DFT results

| Compound | System | Theory | Remark | Quadrupole coupling C_Q of ⁶⁷Zn [MHz] | Field-gradient asymmetry η |
|---|---|---|---|---|---|
| low-density amorphous structure of InGaZnO₄ at 5.24 grams per cubic centimetre | Zn atom (bonded to 4 O; 3.67 Å from the defect) at an O vacancy holding one H (charge +1; as H on metal; the missing O was bonded to 2 In and 2 Zn; nearest metals Zn at 1.7 Å, In at 2.3 Å, Zn at 2.4 Å, In at 2.8 Å and Zn at 4.3 Å) | r2SCAN meta-GGA | such values missed their lab check; a learned potential made the glass; includes a lasting rearrangement of the glass | 37.1 | 0.76 |